Formula & Case & Theory & Remark & Result \\
\hline
polar o-ZrO2 with 6.25% of the cations replaced by Sc and 1.56% of the O sites left vacant as compensation & (111) film, biaxial strain ε = 0%, one quasi-random cation arrangement in a Zr30Sc2O63 cell & GGA-PBEsol & not checked against measurements & mean static dielectric constant at fixed strain 26.2; out-of-plane static dielectric constant at fixed strain 25.8; average high-frequency dielectric constant ε∞ 5.45; long-axis (a) static dielectric constant, strain-clamped 22.3; clamped static relative permittivity along b 28.0; static relative permittivity εr along the polar c-axis at constant strain 28.3 \\
polar o-HfO2 with 12.5% of the cations replaced by La and 3.12% of the O sites left vacant as compensation & (001) film, biaxial strain ε = -2%, one quasi-random cation arrangement in a Hf28La4O62 cell & r2SCAN+rVV10 & not checked against measurements; the polar phase is strongly distorted & mean static dielectric constant at fixed strain 24.4; out-of-plane static dielectric constant at fixed strain 26.7; average high-frequency dielectric constant ε∞ 4.69; long-axis (a) static dielectric constant, strain-clamped 21.8; clamped static relative permittivity along b 24.6; static relative permittivity εr along the polar c-axis at constant strain 26.7 \\
molybdenum-doped monoclinic HfO2, S.G. P21/c, cation-site fractions 12.5% Mo and 6.25% compensating vacancies & stress-free, Hf26Mo4O64 SQS supercell, one configuration & HSE & - & mean static dielectric constant at fixed strain 18.9; lowest principal static dielectric constant at constant strain 15.7; middle principal static relative permittivity at fixed strain 19.3; greatest principal value of the static relative permittivity tensor at zero strain change 21.6 \\
monoclinic P21/c HfO2 with 6.25% cation-site Sr doping and 3.12% of O sites vacant for charge compensation & epitaxially strained to the (001) plane of the polar phase at 0% biaxial strain, in its own lowest-energy orientation, single Hf30Sr2O62 SQS & GGA-PBEsol & not checked against measurements & mean static dielectric constant at fixed strain 19.3; static permittivity normal to the film at fixed strain, with its long axis along the film's normal and its twofold axis in the film's plane 16.4; average high-frequency dielectric constant ε∞ 4.86; lowest principal static dielectric constant at constant strain 15.8; middle principal static relative permittivity at fixed strain 19.4; greatest principal value of the static relative permittivity tensor at zero strain change 22.8 \\
Al-substituted anatase TiO2 with 2 Al on the Ti sublattice and 1 vacancy on the O sublattice per 12 f.u. & space group P1, single quasi-random configuration, referred to ideal anatase axes with a ≤ b, one domain at 0 K, cell clamped at its stress-free size and shape & DFT-LDA & the same calculation in r2SCAN+rVV10 missed its lab check & ⟨εs⟩ 28.5; static relative permittivity along the a axis 29.1; static permittivity εb 35.9; c-axis static dielectric constant 20.4 \\
Pca21-phase HfO2 doped with 3.12% La and 3.12% Al (cation-site basis) and containing 1.56% compensating O vacancies (O-site basis) & stress-free, Hf30LaAlO63 SQS supercell, one configuration & r2SCAN+rVV10 & - & mean static dielectric constant at fixed strain 21.3; long-axis (a) static dielectric constant, strain-clamped 19.5; clamped static relative permittivity along b 21.9; static relative permittivity εr along the polar c-axis at constant strain 22.5 \\
polar orthorhombic (Pca21) ZrO2 with S on 6.25% of the anion sites & σ = 0, Zr32O60S4 supercell & HSE & - & mean static dielectric constant at fixed strain 28.2; long-axis (a) static dielectric constant, strain-clamped 23.6; clamped static relative permittivity along b 28.2; static relative permittivity εr along the polar c-axis at constant strain 32.8 \\
tetragonal (P42/nmc) Hf0.5Zr0.5O2 doped with 12.5 at.% Ce (cation basis) & stress-free, Hf14Zr14Ce4O64 SQS supercell, one configuration & r2SCAN+rVV10 & this method missed its lab check & mean static dielectric constant at fixed strain 57.0; lowest principal static dielectric constant at constant strain 20.7; middle principal static relative permittivity at fixed strain 69.0; greatest principal value of the static relative permittivity tensor at zero strain change 81.2 \\
monoclinic P21/c Hf0.5Zr0.5O2 with 3.12% cation-site Ca doping and 1.56% of O sites vacant for charge compensation & epitaxially strained to the (111) plane of the polar phase at +1% biaxial strain, in its own lowest-energy orientation, single Zr16Hf15CaO63 SQS & r2SCAN+rVV10 & not checked against measurements & mean static dielectric constant at fixed strain 19.6; static εzz at fixed strain, z along the film normal, the long axis at about 55° and the twofold axis at about 55° to z, and z within the obtuse angle 21.1; average high-frequency dielectric constant ε∞ 4.84; lowest principal static dielectric constant at constant strain 17.3; middle principal static relative permittivity at fixed strain 20.0; greatest principal value of the static relative permittivity tensor at zero strain change 21.4 \\
monoclinic Hf0.5Zr0.5O2, space group P21/c, with Mg on 3.12% and W on 3.12% of cation sites & stress-free, Hf15Zr15MgWO64 SQS supercell, one configuration & GGA-PBEsol & - & mean static dielectric constant at fixed strain 19.9; lowest principal static dielectric constant at constant strain 16.3; middle principal static relative permittivity at fixed strain 20.8; greatest principal value of the static relative permittivity tensor at zero strain change 22.8 \\
o-Hf0.5Zr0.5O2 (Pca2₁, polar) & (011) film, biaxial strain ε = +2%, one quasi-random cation arrangement in a Hf16Zr16O64 cell & r²SCAN & not checked against measurements & mean static dielectric constant at fixed strain 26.2; out-of-plane static dielectric constant at fixed strain 27.0; average high-frequency dielectric constant ε∞ 4.85; long-axis (a) static dielectric constant, strain-clamped 21.8; clamped static relative permittivity along b 28.4; static relative permittivity εr along the polar c-axis at constant strain 28.5 \\
monoclinic P21/c Hf0.5Zr0.5O2 with 9.38% cation-site Ba doping and 4.69% of O sites vacant for charge compensation & stress-free, Zr15Hf14Ba3O61 SQS supercell, one configuration & GGA-PBEsol & - & mean static dielectric constant at fixed strain 20.8; lowest principal static dielectric constant at constant strain 17.5; middle principal static relative permittivity at fixed strain 22.0; greatest principal value of the static relative permittivity tensor at zero strain change 22.8 \\
monoclinic (P21/c) HfO2 with Al on 6.25% of the cation sites and V on 6.25% of the cation sites & stress-free, one quasi-random Hf28Al2V2O64 cell & GGA-PBEsol & - & mean static dielectric constant at fixed strain 21.6; lowest principal static dielectric constant at constant strain 16.1; middle principal static relative permittivity at fixed strain 24.1; greatest principal value of the static relative permittivity tensor at zero strain change 24.8 \\
P21/c-phase Hf0.5Zr0.5O2 with 6.25% of cation sites Y, 3.12% of cation sites Ge and 1.56% of O sites vacant to compensate charge & stress-free, Zr15Hf14Y2GeO63 SQS supercell, one configuration & r2SCAN+rVV10 & - & mean static dielectric constant at fixed strain 18.2; lowest principal static dielectric constant at constant strain 15.3; middle principal static relative permittivity at fixed strain 19.0; greatest principal value of the static relative permittivity tensor at zero strain change 20.4 \\
tetragonal (P42/nmc) ZrO2 with Y on 6.25% of the cation sites and Ta on 6.25% of the cation sites & clamped to the polar phase's (001) plane at -2% biaxial strain, in its own lowest orientation, one quasi-random Zr28Y2Ta2O64 cell & r2SCAN+rVV10 & this method missed its lab check & mean static dielectric constant at fixed strain 45.1; mechanically clamped static dielectric constant in the film's thickness direction, with the fourfold axis in that direction 21.1; lowest principal static dielectric constant at constant strain 21.0; middle principal static relative permittivity at fixed strain 53.2; greatest principal value of the static relative permittivity tensor at zero strain change 61.2 \\
Gd,Si-codoped t-ZrO2 (P42/nmc) with 12.5% Gd and 6.25% Si on the cation sublattice and 3.12% of O sites vacant for charge compensation & stress-free, Zr26Gd4Si2O62 SQS supercell, one configuration & r2SCAN+rVV10 & this method missed its lab check; the tetragonal cell is distorted, and is tetragonal only on average & mean static dielectric constant at fixed strain 30.6; lowest principal static dielectric constant at constant strain 25.0; middle principal static relative permittivity at fixed strain 32.6; greatest principal value of the static relative permittivity tensor at zero strain change 34.3 \\
monoclinic P21/c ZrO2 with 6.25% cation-site Er doping and 1.56% of O sites vacant for charge compensation & epitaxially strained to the (001) plane of the polar phase at 0% biaxial strain, in its own lowest-energy orientation, single Zr30Er2O63 SQS & r2SCAN+rVV10 & not checked against measurements & mean static dielectric constant at fixed strain 19.3; static permittivity normal to the film at fixed strain, with its long axis along the film's normal and its twofold axis in the film's plane 16.4; average high-frequency dielectric constant ε∞ 4.82; lowest principal static dielectric constant at constant strain 16.1; middle principal static relative permittivity at fixed strain 20.4; greatest principal value of the static relative permittivity tensor at zero strain change 21.2 \\
rutile TiO2 supercell (8 formula units) containing 1 oxygen vacancy and 2 Al substituting for Ti & coherent (110) epitaxy on MoO2, most stable of the configurations tested, P1, ideal rutile setting with a ≤ b, single-domain state at 0 K, strain held fixed & GGA-PBEsol & the same calculation in r2SCAN+rVV10 missed its lab check; the cell is polar, so this may be a frozen ferroelectric's response; undoped rutile TiO2 comes out much too soft & ⟨εs⟩ 51.2; through-thickness static relative permittivity 64.6; static relative permittivity along the a axis 44.2; static permittivity εb 48.6; c-axis static dielectric constant 60.9 \\
monoclinic (P21/c) ZrO2 with Y on 12.5% of the cation sites, Ge on 6.25% of the cation sites and compensating vacancies on 3.12% of the O sites & stress-free, one quasi-random Zr26Y4Ge2O62 cell & r²SCAN & - & mean static dielectric constant at fixed strain 19.2; lowest principal static dielectric constant at constant strain 16.8; middle principal static relative permittivity at fixed strain 19.6; greatest principal value of the static relative permittivity tensor at zero strain change 21.2 \\
tetragonal (P42/nmc) Hf0.5Zr0.5O2 doped with Al on 6.25% of the cation sites, with compensating vacancies on 1.56% and uncompensated vacancies on 3.12% of the O sites & stress-free, Hf15Zr15Al2O61 SQS supercell, one configuration & HSE & the same calculation in r2SCAN+rVV10 missed its lab check; the cell is held, and may deform if free; functionals disagree widely & mean static dielectric constant at fixed strain 68.0; lowest principal static dielectric constant at constant strain 19.5; middle principal static relative permittivity at fixed strain 74.7; greatest principal value of the static relative permittivity tensor at zero strain change 109.8 \\
monoclinic P21/c phase of ZrO2 with 6.25 cat.% La, a compensating O-vacancy site fraction of 1.56% and an uncompensated one of 3.12% & stress-free, Zr30La2O61 SQS supercell, one configuration & DFT-LDA & not checked against measurements; the gap is narrow, which makes responses unsure & mean static dielectric constant at fixed strain 22.2; average high-frequency dielectric constant ε∞ 6.91; lowest principal static dielectric constant at constant strain 17.8; middle principal static relative permittivity at fixed strain 22.7; greatest principal value of the static relative permittivity tensor at zero strain change 26.0 \\
tetragonal (P42/nmc) Hf0.5Zr0.5O2 with Ca on 6.25% of the cation sites and compensating vacancies on 3.12% of the O sites & clamped to the polar phase's (001) plane at -2% biaxial strain, in its own lowest orientation, one quasi-random Hf15Zr15Ca2O62 cell & r2SCAN+rVV10 & this method missed its lab check; the tetragonal cell is distorted, and is tetragonal only on average & mean static dielectric constant at fixed strain 29.1; mechanically clamped static dielectric constant in the film's thickness direction, with the fourfold axis in that direction 24.6; lowest principal static dielectric constant at constant strain 23.5; middle principal static relative permittivity at fixed strain 27.2; greatest principal value of the static relative permittivity tensor at zero strain change 36.6 \\
Sn-doped rutile TiO2 (4 Sn replacing Ti in 8 formula units) & one special quasirandom structure, stress-free, Cm, axes referred to ideal rutile with a ≤ b, single-domain state at 0 K, strain held fixed & GGA-PBEsol & the same calculation in r2SCAN+rVV10 missed its lab check; the cell is polar, so this may be a frozen ferroelectric's response; undoped rutile TiO2 comes out much too soft & ⟨εs⟩ 41.6; static relative permittivity along the a axis 39.7; static permittivity εb 39.7; c-axis static dielectric constant 45.5 \\
polar o-Hf0.5Zr0.5O2 with 6.25% of the cations replaced by Sc and 1.56% of the O sites left vacant as compensation & (001) film, biaxial strain ε = +3%, one quasi-random cation arrangement in a Hf15Zr15Sc2O63 cell & r2SCAN+rVV10 & not checked against measurements & mean static dielectric constant at fixed strain 26.4; out-of-plane static dielectric constant at fixed strain 27.3; average high-frequency dielectric constant ε∞ 4.83; long-axis (a) static dielectric constant, strain-clamped 21.4; clamped static relative permittivity along b 30.5; static relative permittivity εr along the polar c-axis at constant strain 27.3 \\
tetragonal (P42/nmc) Hf0.5Zr0.5O2 doped with 6.25 at.% Si (cation basis) & epitaxially strained to the (111) plane of the polar phase at -2% biaxial strain, in its own lowest-energy orientation, single Hf15Zr15Si2O64 SQS & GGA-PBEsol & the same calculation in r2SCAN+rVV10 missed its lab check; the tetragonal cell is distorted, and is tetragonal only on average & mean static dielectric constant at fixed strain 29.9; out-of-plane static dielectric constant (constant strain, fourfold axis ~55° from the surface normal) 27.5; lowest principal static dielectric constant at constant strain 20.1; middle principal static relative permittivity at fixed strain 28.0; greatest principal value of the static relative permittivity tensor at zero strain change 41.7 \\
polar orthorhombic (Pca21) HfO2 with Ba on 3.12% of the cation sites and compensating vacancies on 1.56% of the O sites & (001) film at +1% biaxial strain, one quasi-random Hf31BaO63 cell & GGA-PBEsol & not checked against measurements & mean static dielectric constant at fixed strain 23.9; out-of-plane static dielectric constant at fixed strain 24.2; average high-frequency dielectric constant ε∞ 5.11; long-axis (a) static dielectric constant, strain-clamped 21.4; clamped static relative permittivity along b 26.0; static relative permittivity εr along the polar c-axis at constant strain 24.2 \\
monoclinic P21/c ZrO2 with 6.25% cation-site Y doping and 1.56% of O sites vacant for charge compensation & epitaxially strained to the (001) plane of the polar phase at 0% biaxial strain, in its own lowest-energy orientation, single Zr30Y2O63 SQS & r2SCAN+rVV10 & not checked against measurements & mean static dielectric constant at fixed strain 19.3; static permittivity normal to the film at fixed strain, with its long axis along the film's normal and its twofold axis in the film's plane 16.4; average high-frequency dielectric constant ε∞ 4.81; lowest principal static dielectric constant at constant strain 16.2; middle principal static relative permittivity at fixed strain 20.5; greatest principal value of the static relative permittivity tensor at zero strain change 21.2 \\
P21/c-phase HfO2 with 6.25% of cation sites La, 6.25% of cation sites Gd and 3.12% of O sites vacant to compensate charge & stress-free, Hf28La2Gd2O62 SQS supercell, one configuration & r2SCAN+rVV10 & - & mean static dielectric constant at fixed strain 18.5; lowest principal static dielectric constant at constant strain 15.7; middle principal static relative permittivity at fixed strain 19.4; greatest principal value of the static relative permittivity tensor at zero strain change 20.5 \\
P42/nmc tetragonal ZrO2 containing 6.25% lutetium and 6.25% tantalum on the metal sites & stress-free, Zr28Lu2Ta2O64 SQS supercell, one configuration & r²SCAN & the same calculation in r2SCAN+rVV10 missed its lab check & mean static dielectric constant at fixed strain 57.0; lowest principal static dielectric constant at constant strain 19.7; middle principal static relative permittivity at fixed strain 68.8; greatest principal value of the static relative permittivity tensor at zero strain change 82.6 \\
tetragonal (P42/nmc) Hf0.5Zr0.5O2 with Sb on 6.25% of the cation sites and compensating vacancies on 1.56% of the O sites & stress-free, one quasi-random Hf15Zr15Sb2O63 cell & DFT-LDA & the same calculation in r2SCAN+rVV10 missed its lab check; the tetragonal cell is distorted, and is tetragonal only on average & mean static dielectric constant at fixed strain 35.3; lowest principal static dielectric constant at constant strain 23.7; middle principal static relative permittivity at fixed strain 38.5; greatest principal value of the static relative permittivity tensor at zero strain change 43.9 \\
cation-codoped polar orthorhombic HfO2 containing Y (6.25% of cation sites) and Ta (6.25% of cation sites) & (001) film, biaxial strain ε = 0%, one quasi-random cation arrangement in a Hf28Y2Ta2O64 cell & DFT-LDA & not checked against measurements & mean static dielectric constant at fixed strain 21.7; out-of-plane static dielectric constant at fixed strain 21.5; average high-frequency dielectric constant ε∞ 5.19; long-axis (a) static dielectric constant, strain-clamped 19.5; clamped static relative permittivity along b 24.2; static relative permittivity εr along the polar c-axis at constant strain 21.5 \\
tetragonal (P42/nmc) ZrO2 doped with 9.38 at.% Ti (cation basis) & stress-free, Zr29Ti3O64 SQS supercell, one configuration & DFT-LDA & the same calculation in r2SCAN+rVV10 missed its lab check; the cell is held, and may deform if free & mean static dielectric constant at fixed strain 41.4; lowest principal static dielectric constant at constant strain 22.8; middle principal static relative permittivity at fixed strain 44.8; greatest principal value of the static relative permittivity tensor at zero strain change 56.7 \\